Calculated properties

r2SCAN on HSE06 geometries run on monoclinic ZrO2 (P21/c), interstitial N, charge -2, spin 1/2, about C1 symmetry, nucleus: Zr with 7 O at 2.10 to 2.44 Å and 1 N at 2.17 Å, 2.17 Å from the atom with the most spin (remark: this charge is never the stable one; the isotropic part is numerically unsure by about 3 MHz; the isotropic part lacks core polarization; in a test radical the isotropic part was over 25% off the all-electron value) finished: isotropic hyperfine parameter a for zirconium-91 = 8.54 MHz